{"compound": "the gas-phase reaction Ti(OMe)4(CO) → Ti(OMe)4 + CO", "method": "ωB97M-V//PBE0-D3(BJ)", "remark": "not checked against measurements; a ligand is only loosely held", "bond dissociation enthalpy at 298 K [kJ/mol]": 6.6, "ΔG_r at 298 K and 1 bar [kJ/mol]": -24, "ΔG_r at 500 K and 1 bar [kJ/mol]": -48, "ΔG_r at 700 K and 1 bar [kJ/mol]": -72}
{"compound": "antipolar o-HfO2 (Pbca) with 3.12% Ca cation substitution compensated by 1.56% vacancies on the O sublattice", "system": "clamped to the polar phase's (001) plane at -3% biaxial strain, in its own lowest orientation, one quasi-random Hf31CaO63 cell", "method": "r2SCAN", "remark": "not checked against measurements", "energy referenced to the polar Pca21 film [meV per formula unit]": -87.3}
{"compound": "amorphous SiO2 surface bearing 4.1 OH groups per nm²", "system": "reaction [C2H3O2]* + HfCpCl3 → Cl* + [C2H3O2]Hf(C5H5)Cl2 (HfCpCl3 = trichloro(cyclopentadienyl)hafnium) at a full inhibitor layer of acetic acid (bound by AcOH + OH* → C2H3O2* + H2O; 3.4 per nm²), 1.45 nm² cell, gas at 10 Pa", "method": "transition-state theory on ωB97M-V//r2SCAN+rVV10", "remark": "not checked against measurements; an unconfirmed saddle; one patch of a glass that a learned potential made; the slab has a lower form; with estimated vibrations", "Arrhenius E_a of the reaction from the adsorbed state at 250 °C [eV]": 1.02, "log10 of the forward rate constant from the adsorbed state (s⁻¹) at 250 °C": 3.3, "log10 k_r (reverse reaction, k_r in s⁻¹) at 250 °C": 4.5, "log10 of the reaction probability at 250 °C": -7.1}
{"compound": "gaseous Ru(EtCp)Et", "system": "name: ethyl(ethylcyclopentadienyl)ruthenium", "method": "ωB97X-D3(BJ)", "net atomic charge of ruthenium in the Hirshfeld scheme [e]": 0.29, "Hirshfeld group charge of the ethyl-substituted Cp ligand [e]": -0.14, "Hirshfeld charge of the ethyl ligand [e]": -0.15}
{"compound": "AlHBr/Mo(110)", "method": "optB88-vdW//rev-vdW-DF2", "remark": "the same calculation in rev-vdW-DF2 missed its lab check; a bond is so stretched that an adsorbate may be little more than its pieces; some starts fell apart, so it may be short-lived", "formation energy from bulk Al and gaseous HBr [eV]": -2.94}
{"compound": "a shorted capacitor of wurtzite Al0.67Sc0.33N (0001) between Cu(111) electrodes", "system": "8 cation planes thick, ordered alloy with zigzag chains of the rarer cation, fcc Cu strained to fit the film, abrupt single-domain model, at the interface that the polarization points away from", "method": "r2SCAN+rVV10", "remark": "not checked against measurements", "interfacial N–Cu contact density (N in the film, Cu in the electrode) [per nm²]": 14.5, "length of the shortest contact between nitrogen in the film and copper in the electrode [Å]": 1.95, "mean separation of film N and electrode Cu atoms in contact across the interface [Å]": 2.15, "interfacial Al–Cu contact density (Al in the film, Cu in the electrode) [per nm²]": 15.7, "length of the shortest contact between aluminum in the film and copper in the electrode [Å]": 2.66, "mean separation of film Al and electrode Cu atoms in contact across the interface [Å]": 2.84}
{"compound": "ZnO", "system": "Au_Zn defect, charge +2, spin 1/2, about Cs symmetry, nucleus: O with 1 Au at 2.02 Å and 3 Zn at 2.02 to 2.05 Å, 2.79 Å from the atom with the most spin", "method": "HSE06", "¹⁷O principal hyperfine coupling constant (smallest in magnitude) [MHz]": 1.99, "principal component of A(¹⁷O) with the second-largest magnitude [MHz]": 3.80, "largest-magnitude principal value of the ¹⁷O hyperfine tensor [MHz]": -8.64, "core contribution to the ¹⁷O Fermi contact term [MHz]": 2.10}
{"compound": "amorphous In-Ga-Zn oxide (In:Ga:Zn = 1:2:1)", "system": "O atom (bonded to 2 In and 1 Ga; 3.52 Å from the defect) at interstitial H (charge +1; as a hydroxyl; nearest metals Zn at 2.4 Å, Ga at 2.4 Å, In at 2.4 Å, Ga at 2.8 Å and In at 2.8 Å)", "method": "r2SCAN", "remark": "not checked against measurements; a learned potential made the glass; without the cell's charged background, about 0.2 eV higher per unit of positive charge; with the core hole its sign may differ", "initial-state O 1s core-level binding energy shift relative to the O average in the defect-free film [eV]": -0.29, "change in the atom's initial-state O 1s binding energy on introducing the defect [eV]": 0.10}
{"compound": "Si(111) surface covered with adsorbed hydrogen", "system": "reaction SiCl2(g) + H* → SiHCl2* (insertion in a surface bond) at a surface Si atom, 1.15 nm² cell", "method": "r2SCAN+rVV10", "TS distance between the two Si atoms that become bonded [Å]": 2.36, "transition-state interatomic distance of the Si–H bond made in the reaction [Å]": 1.65, "R(Si-H) in the transition-state geometry, bond broken [Å]": 1.84, "minimum possible magnitude of the imaginary frequency at the saddle point [cm⁻¹]": 337}
{"compound": "(100)-oriented 180° domain wall in tetragonal PbTi0.750Zr0.250O3", "system": "one random arrangement of 180 sites", "method": "LDA on r2SCAN+rVV10 geometries", "remark": "not checked against measurements", "domain-wall energy [mJ/m²]": 165}
{"compound": "amorphous phase of InGaZnO4 (3 K/ps quench)", "system": "O atom (bonded to 2 In and 1 Zn; 3.11 Å from the defect) at interstitial H (charge -1; as a hydroxyl; nearest metals Ga at 2.4 Å, In at 2.5 Å, Zn at 2.6 Å, In at 2.6 Å and Ga at 3.5 Å)", "method": "LAK on r2SCAN geometries", "remark": "such values missed their lab check; a learned potential made the glass; metals trap two of the electrons, and in HSE06 such forms are almost never as stable as charge +1; includes a lasting rearrangement of the glass", "¹⁷O quadrupole coupling constant (C_Q) [MHz]": 2.74}
{"compound": "GaN", "space_group": "P63mc", "system": "Se on N's site at the perfect basal screw dislocation, Burgers vector 1/3⟨11-20⟩, line along ⟨11-20⟩, core structure: shuffle set, in the middle of a six-membered ring, one defect per 12.7 Å of line", "method": "HSE06 on r2SCAN geometries", "remark": "not checked against measurements", "equilibrium charge state q at the dislocation core for E_F = E_VBM + E_g/2 [e]": 1, "equilibrium charge state q in the bulk for E_F = E_VBM + E_g/2 [e]": 1}
{"compound": "Pca2_1 Hf0.5Zr0.5O2 (110) slab in vacuum (8 cation layers)", "system": "polar axis c, Hf and Zr in alternate planes, with 3 × (O replaced by 2 F) on each face per 37 Å² cell", "method": "r2SCAN+rVV10", "remark": "not checked against measurements; it may have no barrier to the lower form; only metastable", "surface formation energy (mean of both faces, relative to the crystal and free HF and H2O at 0 K) [J/m2]": -0.94, "formation energy relative to bulk monoclinic P21/c and gas-phase HF and H2O at 0 K [meV per cation]": -230.3, "reaction energy relative to the bare film per O replaced by 2 F, consuming HF and releasing H2O (negative if favorable) [eV]": -2.222, "energy relative to the most stable structure found for this film [meV per cation]": 11, "absolute vacuum-level difference between the two surfaces [eV]": 0.00, "IE shift vs. bare film (from bulk E_v, avg. of both faces) [eV]": 3.67}
{"compound": "aqueous-phase hydrolysis of the Ga-As linkage by H3O⁺ in the Ga(OH)2(H2O)-AsH2 cluster representing GaAs", "system": "4 further explicit waters, etchant at 1 mol/L, hydrolysis", "method": "ωB97M-V/C-PCM//B3LYP-D4", "remark": "this method missed its lab check; the change with temperature is unreliable; the metal has fewer neighbors than in many solids, so may react far more easily than its film; the metal may hold too few waters; ωB97M-V's barriers on metals are below measured ones", "common logarithm of the transition-state theory (TST) rate per bond per second in 1 molar etchant at 80 °C": -1.0, "common logarithm of the transition-state theory (TST) rate per bond per second in 1 molar etchant at 160 °C": 1.5}
{"compound": "an adatom of C on free-standing monolayer h-BN", "method": "HSE06", "remark": "not checked against measurements", "binding energy of the free neutral atom to the sheet (positive if bound) [eV]": 0.89}
{"compound": "Pca2_1 HfO2 (011) slab in vacuum (8 cation layers)", "system": "polar axis c, with 3 HF taken up on each face per 37 Å² cell", "method": "r2SCAN+rVV10", "remark": "not checked against measurements", "expansion (+) or contraction (−) of the 1–2 cation layer spacing relative to bulk (numbering starts at the face the polarization points toward) [%]": -6.8, "expansion (+) or contraction (−) of the 2–3 cation layer spacing relative to bulk (numbering starts at the face the polarization points toward) [%]": 2.5, "expansion (+) or contraction (−) of the 3–4 cation layer spacing relative to bulk (numbering starts at the face the polarization points toward) [%]": 0.7, "expansion (+) or contraction (−) of the 4–5 cation layer spacing relative to bulk (numbering starts at the face the polarization points toward) [%]": 1.4, "expansion (+) or contraction (−) of the 5–6 cation layer spacing relative to bulk (numbering starts at the face the polarization points toward) [%]": -0.1, "expansion (+) or contraction (−) of the 6–7 cation layer spacing relative to bulk (numbering starts at the face the polarization points toward) [%]": 0.7}
{"compound": "dissociative attachment process e + SnBr2I → I⁻ + SnBr2 in the gas phase", "method": "B2GP-PLYP-D3(BJ)//ωB97X-D3(BJ)", "remark": "not checked against measurements", "thermochemical threshold at 0 K [eV]": -2.05}
{"compound": "H at the symmetric (10-11)[1-210] tilt GB in Ru (hcp)", "system": "interstitial, 2.53 solute atoms per nm²", "method": "PBEsol + Landauer transport", "remark": "the same calculation in r2SCAN missed its lab check on pure metals' clean boundaries", "solute-induced increase in specific grain boundary resistance [fΩ m²]": 0.018, "resistance-area product [fΩ m²]": 0.301, "R̄ [%]": 32.7, "Landauer conductance per unit cross-sectional area [×10¹⁵ S/m²]": 1.087}
{"compound": "I41/amd TiO2 (anatase) as a freestanding (101) slab 4 cation layers thick", "system": "2×1 cell, with 5 H2O taken up on each face per 39 Å² cell", "method": "r2SCAN+rVV10", "remark": "not checked against measurements", "average bond length of 2-fold coordinated surface O [Å]": 1.88, "mean Bader charge q_B of μ_2-O at the surface [e]": -1.14, "average bond length of 3-fold coordinated surface O [Å]": 1.96, "mean Bader charge q_B of μ_3-O at the surface [e]": -1.19, "average Bader charge of surface H2O not bonded to any cation [e]": 0.01, "avg. M–H2O bond length (surface H2O, bound to 1 cation) [Å]": 2.17}
{"compound": "sinoite (Si2ON2)", "system": "Fe_i defect, in the growth that favours it most, with chemical potentials relative to the elements of 0 eV for Fe", "method": "r2SCAN with HSE06 band edges", "remark": "a lower state may be missing; an unsure finite-size correction; not checked against measurements", "ΔE_f(q = +3) with the Fermi energy at the VBM [eV]": -1.57, "ΔE_f(q = +2) with the Fermi energy at the VBM [eV]": -2.21, "ΔE_f(q = -3) with the Fermi energy at the VBM [eV]": 20.78, "ΔE_f(q = -4) with the Fermi energy at the VBM [eV]": 27.82}
{"compound": "gas-phase dissociation iPrOH → CH3CH(CH2)OH + H", "system": "parent molecule: isopropanol", "method": "PBE0-D3(BJ)//ωB97X-D3(BJ)", "remark": "not checked against measurements", "bond dissociation energy (BDE) at 0 K [eV]": 4.18}
{"compound": "antiparallel bilayer SnSe2 with AbC AcB stacking", "system": "sites lettered from the bottom, anions in capitals, doped by two symmetric gates, carriers at 300 K, atoms held fixed, steps are vacuum above minus below, each extrapolated to the plane midway between the outermost atoms", "method": "rev-vdW-DF2 with spin-orbit coupling", "remark": "the same calculation in r2SCAN+rVV10 missed its lab check", "Δφ (3×10¹³ holes/cm²) [mV]": 14.3, "Δφ (1×10¹³ holes/cm²) [mV]": 24.0, "Δφ (0.3×10¹³ holes/cm²) [mV]": 29.9, "built-in potential step without free carriers [mV]": 33.1, "step in electrostatic potential with 0.3×10¹³ excess electrons per cm² [mV]": 28.2, "step in electrostatic potential with 1×10¹³ excess electrons per cm² [mV]": 17.6}
{"compound": "RuCp2 adsorbed on hydroxylated β-Ga2O3(010), with 5.8 terminal OH and 5.8 bridging OH per nm²", "system": "coverage 0.73 per nm², intact", "method": "HSE06-D3//r2SCAN+rVV10", "remark": "not checked against measurements", "ΔE_ads (negative means binding) [eV]": -0.87}
{"compound": "reaction of H3PO4 with InCl2(H2O)–SbH2 (model compound for InSb) that cleaves the In–Sb linkage in aqueous solution", "system": "3 further explicit waters, etchant at 1 mol/L, a path on which the metal first binds the new group", "method": "ωB97M-V/C-PCM//B3LYP-D4", "remark": "this method missed its lab check; the metal has fewer neighbors than in many solids, so may react far more easily than its film; the metal may hold too few waters; ωB97M-V's barriers on metals are below measured ones", "Gibbs free energy of activation ΔG‡ at 25 °C for the greatest climb from the reactants or any previously reached minimum [kJ/mol]": 116.3, "common logarithm of the transition-state theory (TST) rate per bond per second in 1 molar etchant at 25 °C": -7.6}
{"compound": "adlayer of CN on the Si-terminated (011) surface of MnP-type RhSi (lattice parameters b < a < c)", "system": "1.58 nm² cell", "method": "RPBE//rev-vdW-DF2", "remark": "not checked against measurements; the surface itself rearranges; at best metastable in rev-vdW-DF2", "average formation energy per adsorbate at a coverage of 11.4 nm⁻², relative to gas-phase CH4, NH3 and H2 [eV]": 3.61}
{"compound": "an isolated pair of neutral Mg and Pd atoms", "system": "lowest electronic state found, the interaction energy over the bare nuclei's repulsion", "method": "scalar-relativistic r2SCAN", "remark": "not checked against measurements", "interatomic screening function at 0.5 Å separation": 0.0669, "interatomic screening function at 0.6 Å separation": 0.0455, "interatomic screening function at 0.7 Å separation": 0.0319, "interatomic screening function at 0.8 Å separation": 0.0229, "interatomic screening function at 0.9 Å separation": 0.0165, "interatomic screening function at 1 Å separation": 0.0117}
{"compound": "gaseous Hf(N(SiH3)2)CpCl2", "method": "ωB97X-D3(BJ)", "electric dipole moment [D]": 3.34}
{"compound": "ScFeB4", "space_group": "Pbam", "system": "r2SCAN structure, axes c < a < b", "method": "PBEsol", "average carrier speed at the Fermi level [×10⁵ m/s]": 3.26}
{"compound": "gaseous HfH", "system": "name: hafnium monohydride", "method": "ωB97X-D3(BJ)", "net atomic charge of hafnium in the Hirshfeld scheme [e]": 0.20, "net atomic charge of hydrogen in the Hirshfeld scheme [e]": -0.20, "integrated spin density on the Hf atom (Hirshfeld partitioning)": 1.01, "integrated spin density on the H atom (Hirshfeld partitioning)": -0.01}
{"compound": "CaSnO3 (structure type: defect pyrochlore)", "system": "stress-free", "method": "PBEsol", "remark": "not checked against measurements; the defect-pyrochlore cell's phonons weren't tested", "ΔE vs. perovskite [meV per formula unit]": 1341.6}
{"compound": "a-Si3N4 surface bearing 4.3 NH2 groups and 4.3 NH groups per nm²", "system": "reaction N-H* + HfCl4 → N-HfCl3* + HCl at a full inhibitor layer of 2,2,6,6-tetramethyl-3,5-heptanedione (enol) (bound by Hthd + NH2* → C11H19O2* + NH3; 1.7 per nm²), less one molecule per cell,, 1.16 nm² cell, gas at 10 Pa", "method": "transition-state theory on ωB97M-V//r2SCAN+rVV10", "remark": "not checked against measurements; its edge-sharing tetrahedra may be unusually reactive; one patch of a glass that a learned potential made; the reference layer relaxed to a lower form; the slab has a lower form; with estimated vibrations", "Arrhenius E_a of the reaction from the adsorbed state at 250 °C [eV]": 1.27, "log10 of the forward rate constant from the adsorbed state (s⁻¹) at 250 °C": 0.9, "log10 k_r (reverse reaction, k_r in s⁻¹) at 250 °C": 10.7, "E_A (Arrhenius) for volatile product desorption at 250 °C [eV]": 0.35, "log10 of the desorption rate constant of the gaseous product in s⁻¹ at 250 °C": 12.4, "log10 of the reaction probability at 250 °C": 0.0}
{"compound": "α-BeO", "system": "P_Be defect", "method": "DD-RSH-CAM", "d_min(P–O), q = -1 [Å]": 1.88, "phosphorus displacement from the lattice site in the -1 charge state [Å]": 0.44, "d_min(P–O), q = -2 [Å]": 1.66, "phosphorus displacement from the lattice site in the -2 charge state [Å]": 0.87, "d_min(P–O), q = -3 [Å]": 1.82, "phosphorus displacement from the lattice site in the -3 charge state [Å]": 0.87}